{"formula": "TaN", "sg": "P-62m", "case": "In migration by the vacancy mechanism, on Ta's site, paired with a vacancy of Ta, rich limits set by the pure elements or spontaneous vacancies, ignoring other compounds", "xc": "PBEsol on r2SCAN geometries", "remark": "the same calculation in r2SCAN missed its lab check; may not be converged with the cell's size; diffusion in real samples may be far faster", "Q with thermal equilibrium vacancies (Ta-rich limit) [eV]": 7.83, "Q with thermal equilibrium vacancies (N-rich limit) [eV]": 5.14}
{"formula": "Na at the Σ5 (310)[001] symmetric tilt grain boundary in fcc Cu", "case": "one solute atom per 0.81 nm²", "xc": "PBEsol", "remark": "only its sign in r2SCAN was checked against measurements", "Rice-Wang ΔW_sep per solute, most favorable free-surface site on either side of the fracture (< 0 embrittling) [eV]": -1.58}
{"formula": "antipolar Pbca phase of ZrO2 with 3.12% cation-site Y and 1.56% anion-site H substitution", "case": "stress-free, Zr31YO63H SQS supercell, one configuration", "xc": "r2SCAN+rVV10", "average effective coordination number of H": 3.0, "average first-shell bond length of H [Å]": 2.168}
{"formula": "crystalline InP (F-43m) containing 6.25 Al_In impurities per hundred In sites (1.2×10²¹ cm⁻³)", "case": "periodic dopant array, charge state q = 0, cell fixed to the undoped r2SCAN+rVV10 lattice, no SOC", "xc": "HSE06 on r2SCAN geometries", "remark": "not checked against measurements", "free carriers per dopant in the host bands": 0.00, "computed E_C − E_V of the undoped host [eV]": 1.389, "computed E_LUMO − E_HOMO of the doped cell over the sampled k-points [eV]": 1.448}
{"formula": "precursor complex in the gas-phase ligand metathesis of TaH(CH3)2Cl2 with AlH3 giving TaH2(CH3)Cl2 and AlH2(CH3)", "case": "multiplicity: singlet", "xc": "ωB97X-D3(BJ)", "r_Al–C (bond formed during the reaction) [Å]": 3.18, "Al-C Mayer bond order (bond formed by the reaction)": 0.03}
{"formula": "rutile stannic oxide", "case": "substitutional Mn impurity at the Sn site, charge -1, spin 2, about C2h symmetry, nucleus: O with 2 Sn at 2.04 Å and 1 Mn at 2.05 Å, 2.05 Å from the atom with the most spin, mean of 2 alike", "xc": "r2SCAN on HSE06 geometries", "remark": "in a test radical the isotropic part was over 25% off the all-electron value", "isotropic hyperfine parameter a for ¹⁷O [MHz]": -10.2, "¹⁷O anisotropic HFCC A_aniso (A∥ = A_iso + 2A_aniso) [MHz]": 0.46}
{"formula": "a-GeSe", "case": "reaction Ge-Ge + H2O → Ge-OH + H-Ge of one molecule with one Ge-Ge bond, representative site, bond length 2.5 Å, first shell of attacked Ge: 2 Se + 2 Ge, first shell of leaving Ge: 2 Se + 2 Ge at 92°, 99°, 144° to the bond", "xc": "r2SCAN+rVV10", "remark": "not checked against measurements; a learned potential made the glass", "pre-reactive complex energy relative to the separated reactants (free molecule and empty glass) [eV]": -0.54}
{"formula": "dissociation of WOCl4* into WOCl3* and Cl* on the Si-terminated (112) surface of tetragonal WSi2 precovered with 6.4 Cl atoms/nm²", "case": "slab area 1.24 × 10⁻¹⁴ cm² per cell", "xc": "rev-vdW-DF2", "remark": "this method missed its lab check on clean surfaces' barriers; the layer has a lower arrangement that the search missed; the surface itself rearranges; may include a further rebuilding of the surface; the clean surface was searched harder than the layer; only an estimate, as no saddle converged; it binds differently on the clean surface; the clean surface's value is doubtful", "transition-state energy relative to that on the clean surface, both referenced to the gas phase [eV]": 2.16}
{"formula": "diffusion of the pair of substitutional Mn and a vacancy on Al sites along the Σ3 (111)[1-10] symmetric tilt grain boundary in CsCl-type RhAl", "xc": "RPBE", "remark": "not checked against measurements", "E_segr vs the same defect in bulk RhAl (<0 = bound) [eV]": -0.75}
{"formula": "amorphous Ga-Zn oxide (Ga:Zn = 1:2)", "case": "O atom (bonded to 1 Ga and 2 Zn; 3.93 Å from the defect) at interstitial H (charge -1; as H on metal; nearest metals Ga at 1.5 Å, Ga at 2.6 Å, Zn at 2.9 Å, Zn at 3.0 Å and Ga at 3.1 Å)", "xc": "HSE06 on r2SCAN geometries", "remark": "such values missed their lab check; a learned potential made the glass; usually not the lowest form at this charge; includes a lasting rearrangement of the glass", "C_Q (e²qQ/h) of ¹⁷O [MHz]": 5.39}
{"formula": "cubic ruthenium aluminide", "sg": "#221", "case": "Nb diffusing by the vacancy mechanism, Nb on an Ru site next to an Ru vacancy, the lowest-energy complex having Nb shifted to Al's site, μ limits set by elemental references or spontaneous vacancies, other phases excluded", "xc": "RPBE on r2SCAN geometries", "remark": "the same calculation in r2SCAN missed its lab check; an upper bound; diffusion in real samples may be far faster", "Q with thermal equilibrium vacancies (Ru-rich limit) [eV]": 3.66, "Q with thermal equilibrium vacancies (Al-rich limit) [eV]": 2.39}
{"formula": "α-Al2O3", "sg": "R-3c", "case": "Co on Al's site, net spin 1 μB at charge +1 and 0 μB at charge 0", "xc": "r2SCAN", "generalized coordinate change ΔQ, charge states +1/0 [amu^½ Å]": 0.76, "largest single-atom relaxation between charge states +1 and 0 [Å]": 0.05}